Simulation summary

GeSi3O8 (space group Cmmm), neutral Si vacancy (site 1 of 2), 24-atom cell
functional: DFT-LDA
remark: doubtful: the moment doesn't fit the electron count, so bands are partly filled on this k-mesh
net magnetic moment of the simulation cell (spin only): 3.642 Bohr magnetons
highest spin moment of any atom: 0.475 Bohr magnetons

ordered Zr₀.₂₅Ti₀.₇₅O₂ (space group P2, monoclinic), neutral titanium self-interstitial, 24-atom host supercell
functional: HSEsol
remark: doubtful
net magnetic moment of the simulation cell (spin only): 0.250 Bohr magnetons
highest spin moment of any atom: 0.347 Bohr magnetons

Al₇P₃As₄ (space group C2, monoclinic), germanium incorporated on the aluminum sublattice (site 2 of 4), 1/14 substitution
functional: DFT-LDA
remark: doubtful
net magnetic moment of the simulation cell (spin only): 0.000 Bohr magnetons
highest spin moment of any atom: 0.000 Bohr magnetons

spinel trigermanium tetranitride, aluminum incorporated on the germanium sublattice (4-fold site), 1/12 substitution
functional: DFT (PBE)
net magnetic moment of the simulation cell (spin only): 0.982 Bohr magnetons
highest spin moment of any atom: 0.072 Bohr magnetons

CsLaS₂ (space group R-3m, rhombohedral), neutral vacancy on the sulfur sublattice, +2% biaxial strain in the (0001) plane of the ordered structure, 28-atom supercell
functional: DFT (PBEsol)
remark: doubtful: the moment doesn't fit the electron count, so bands are partly filled on this k-mesh
net magnetic moment of the simulation cell (spin only): 1.143 Bohr magnetons
highest spin moment of any atom: 0.040 Bohr magnetons

4H-zinc(II) sulfide, arsenic incorporated on the sulfur sublattice (site 2 of 2), 1/16 substitution
functional: PW91
remark: doubtful: the moment doesn't fit the electron count, so bands are partly filled on this k-mesh
net magnetic moment of the simulation cell (spin only): 0.556 Bohr magnetons
highest spin moment of any atom: 0.117 Bohr magnetons

aluminium nitride, neutral vacancy on the nitrogen sublattice, 36-atom host supercell
functional: DFT (PBEsol)
remark: doubtful
net magnetic moment of the simulation cell (spin only): 0.999 Bohr magnetons

ordered Ta₀.₅Nb₀.₅VO₅ (space group P4, tetragonal), nitrogen incorporated on the oxygen sublattice (site 1 of 4), 10% N doping
functional: DFT (PBEsol)
net magnetic moment of the simulation cell (spin only): 1 Bohr magnetons
highest spin moment of any atom: 0.439 Bohr magnetons

HfSSe (space group P3m1), V substituting for Hf, 1 in 9
functional: PBE+D3(BJ)
remark: doubtful
net magnetic moment of the simulation cell (spin only): 1.095 Bohr magnetons
highest spin moment of any atom: 1.186 Bohr magnetons

ordered K₀.₅Li₀.₅NbO₃ (space group C2, monoclinic), titanium incorporated on the niobium sublattice (site 1 of 2), 1/6 substitution
functional: DFT (PBEsol)
net magnetic moment of the simulation cell (spin only): 0.999 Bohr magnetons
highest spin moment of any atom: 0.397 Bohr magnetons

calcium hydride chloride (space group P6₃/mmc, hexagonal), selenium incorporated on the chlorine sublattice, 1/8 substitution
functional: DFT-LDA
remark: doubtful: the moment doesn't fit the electron count, so bands are partly filled on this k-mesh
net magnetic moment of the simulation cell (spin only): 0.731 Bohr magnetons
highest spin moment of any atom: 0.125 Bohr magnetons

ScAl3O6 (space group R3), N substituting for O (site 2 of 2), 16.7% N
functional: r2SCAN meta-GGA
net magnetic moment of the simulation cell (spin only): 1 Bohr magnetons